* Heusler InAg₂Li: PBE (remark: doubtful) electronic DOS in a window of about ±0.4 eV centered on the Fermi energy 0.298 states/eV per atom
* A15 SnNb₃ (space group No. 223), Sb substituting for Sn, dopant: Sb, 25%: r2SCAN (remark: doubtful) electronic DOS in a window of about ±0.4 eV centered on the Fermi energy 0.901 states/eV per atom
* rammelsbergite (NiAs₂) (space group No. 58): revPBE electronic DOS in a window of about ±0.4 eV centered on the Fermi energy 0.381 states/eV per atom
* Al₄CuPt (space group No. 67): r2SCAN+rVV10 electronic DOS in a window of about ±0.4 eV centered on the Fermi energy 0.373 states/eV per atom
* Sn₃TiS₄Te₂Se₂ (space group No. 8): LDA electronic DOS in a window of about ±0.4 eV centered on the Fermi energy 0.311 states/eV per atom, ΔE_mix vs. R3m TiSn₃S₄Te₄ and R3m TiSn₃S₄Se₄ -8.218 meV atom⁻¹
* CdB₄Sn (space group No. 47), As substituting for Sn, dopant: As, 12.5%: rev-vdW-DF2 electronic DOS in a window of about ±0.4 eV centered on the Fermi energy 0.275 states/eV per atom
* TiHfCSi (space group No. 31): MS2 electronic DOS in a window of about ±0.4 eV centered on the Fermi energy 0.359 states/eV per atom
* ZrHf₃N₄ (space group No. 221), Ta substituting for Zr, site fraction 1/4: PBE (remark: doubtful) electronic DOS in a window of about ±0.4 eV centered on the Fermi energy 0.307 states/eV per atom
* TiHfSe₄ (space group No. 164), Cl substituting for Se (next to 3 Hf), dopant: Cl, 25%: LDA (VWN) electronic DOS in a window of about ±0.4 eV centered on the Fermi energy 0.461 states/eV per atom
* PtBaP (space group No. 198), neutral P-site vacancy, 24-atom supercell: LDA electronic DOS in a window of about ±0.4 eV centered on the Fermi energy 0.408 states/eV per atom
* Ru₂TaScSi₂ (space group No. 31): r2SCAN electronic DOS in a window of about ±0.4 eV centered on the Fermi energy 0.430 states/eV per atom
* Ga3AlAsSb3 (space group P3m1): PBE electronic DOS in a window of about ±0.4 eV centered on the Fermi energy 0.050 states/eV per atom
* SnSi₂Ge₃ (space group No. 156), neutral antisite Sn on the Ge sublattice (next to 1 Si and 3 Sn), 24-atom supercell: r2SCAN electronic DOS in a window of about ±0.4 eV centered on the Fermi energy 0.084 states/eV per atom
* cuprostibite (Cu₂Sb), neutral antisite Cu on the Sb sublattice, 24-atom supercell: r2SCAN electronic DOS in a window of about ±0.4 eV centered on the Fermi energy 0.313 states/eV per atom
* Ta2Mo2S7Te (space group Cm), As substituting for S (site 1 of 7), 7.14% As: PBE+D3(BJ) electronic DOS in a window of about ±0.4 eV centered on the Fermi energy 0.489 states/eV per atom
* AlB2-type YB2 (space group P6/mmm), C substituting for B, 1 in 16: PBEsol electronic DOS in a window of about ±0.4 eV centered on the Fermi energy 0.317 states/eV per atom